1. ordered Sr0.5Ca0.5PbO3 (space group Pmc2_1, orthorhombic): DFT (r2SCAN) shear modulus 56 GPa, Young's modulus 146 GPa
2. Ti2MoCu (space group P4/mmm, tetragonal): DFT (r2SCAN) average volume per atom 15 A^3/atom
3. (110) AgHg2BS4 surface (space group Pmn2_1, orthorhombic): DFT (r2SCAN) ionization energy 6.0 eV
4. (0001) RbScO2 surface (space group R-3m, rhombohedral): DFT (r2SCAN) γ_surf 0.6 J m⁻²
5. AcPd2Si2 (space group C2/c, monoclinic): DFT (PBEsol) logarithmic average phonon frequency ω_log 12.3 meV, intrinsic London penetration depth 66 nm, superconducting coherence length in the clean limit 513 nm, twice the first moment of the Eliashberg function α²F(ω) 168 meV²
6. Mg2HgTe3 (space group Cmc2_1, orthorhombic): DFT (r2SCAN) shear modulus 13 GPa, Young's modulus 35 GPa
7. Ga2AlN3 (space group Cmc2_1, orthorhombic): rev-vdW-DF2 average volume per atom 11 A^3/atom
8. Ba2CoWO6 (space group Fm-3m): r2SCAN with the gap of HSE06, with independent particles extinction coefficient k of the film at 193 nm 0.84, 193 nm refractive index (RI) of the film 2.39